Computed values

compound	symmetry	system	theory	elastic strain energy [meV per atom]	mean in-plane stress (negative in compression) [GPa]
Y2ScInN4	P4/mmm	+1.5% (001) biaxial strain	optB86b-vdW	6.231	4.969
MgCd2Zn2S5	Imm2	(001) in-plane biaxial strain of +1%, no out-of-plane cell relaxation	DFT (PBEsol)	1.885	1.347